Calculated properties

crystal  symmetry  method  remark  result
Sc-Pd-Ga compound Sc3Pd4Ga  P4/mmm  DFT (r2SCAN)  -  volume per atom 17 Å3/atom
Cu-Ag-Ga compound Cu6AgGa  P-6m2  DFT (r2SCAN)  -  energy width ΔE of the hyperbolic window 0.00 eV; mean imaginary dielectric constant ε₂ due to interband transitions at wavelengths of 800 to 2500 nm 35
Ti2WB6 (titanium tungsten boride)  P6/mmm  DFT (r2SCAN)  -  elastic tensor component C11 671 GPa; elastic tensor component C12 108 GPa; elastic tensor component C13 152 GPa; elastic tensor component C33 482 GPa; elastic tensor component C44 248 GPa
K6AuBr5 (potassium gold bromide)  C2/m  r2SCAN+rVV10  -  energy separation between the two highest valence bands 0.68 eV
LiFeSi2O6  P2_1/c  r2SCAN+U  -  E_above_hull 0.0 meV per atom; theoretical density 3.43 g/cm³
BaLaIn  P4/nmm  DFT (r2SCAN)  -  wavelength at the reflectance minimum 580 nm; reflectivity at the dip 49 %
ordered CaAs0.5P0.5  P-6m2  hybrid DFT (HSE06)  -  theoretical smallest valence-to-conduction band separation at the same k-point 0.77 eV; theoretical band gap with SOC 0.71 eV
NdCr2B6 (neodymium chromium boride)  Immm  DFT (r2SCAN)  4f moments left out  log-log slope of magnetic moment versus volume 5.08; bulk modulus (K) 200 GPa